Calculated properties

[DFT (r2SCAN)] antifluorite K2Se [Fm-3m], (111) surface, 17.2 Å film: theoretical direct band gap = 2.716 eV
[SevenNet-l3i5 (machine-learned potential)] MgZnO2 [P3m1], N substituting for O (next to 3 Mg and 1 Zn), 1 in 18: energy of substitution = 5.25 eV
[DFT (PBE)] Al3GaZn3Mg3O12 [Cm, monoclinic]: formation energy from the elements = -2.26 eV/atom
[WC] YLaO3(10-10) [R32, rhombohedral], 3.5 Å thick layer: electron affinity = 1.10 eV
[DFT (PBEsol)] α-CrSr2O4(001), 12.5 Å thick layer: density of states within about 0.2 eV of the Fermi energy = 0.395 states/eV per atom, near-E_F spin polarization = 91.08 %, highest spin moment of any atom = 1.478 μB
[DFT (PBE)] BiBe2I(11-20) [P3m1, trigonal], 4.1 Å thick layer (remark: doubtful: the cells may differ in a second way, such as a distortion that only some of them made, so their differences needn't come from the stated change): theoretical direct band gap = 2.250 eV
[DFT (PBEsol)] Co3Ta(0001) [R-3m, rhombohedral], 10.3 Å thick layer: net magnetic moment μ = 0.53 Bohr magnetons per atom
[MACE-MPA-0 (machine-learned potential)] 1T-TiS2 [P-3m1, trigonal], point defect V_S^{0}, S-rich chemical potentials, 27 atoms per supercell, biaxial ε_∥ = +3% in (0001) (remark: doubtful: it includes the strain energy of another functional's geometry): ΔE_f = 1.27 eV
[DFT (LDA)] Bi2SSeTe [R3m], sheet, 1 layer (remark: doubtful): electron affinity = 4.75 eV
[r2SCAN+D4] Bi2Te3 [R-3m, rhombohedral] (remark: doubtful: it includes the strain energy of another functional's geometry): formation energy from the elements = -0.26 eV/atom; vs measured: formation enthalpy -77.4 kJ/mol (298 K)
[PBE+D3(BJ)] In2BiSbTe6 [Cm, monoclinic], 2D form, 2-layer slab (remark: doubtful): electron work function = 4.95 eV
[rSCAN] Cu, film, in (001) orientation,, thickness ≈ 11 Å, Au substituted for the outermost Cu: electron work function = 5.09 eV